DFT results

Calculations on CH$_4$ on GaN(10$\bar{1}$0) with OH on all top Ga sites and H on all top N sites, one per site (coverage 1.01 per nm², intact) with r²SCAN+rVV10 yield a shortest nonbonded H···O distance between adsorbate H and surface O of 2.47 Å and a largest change in d(C–H) from the free to the adsorbed molecule of 0.003 Å.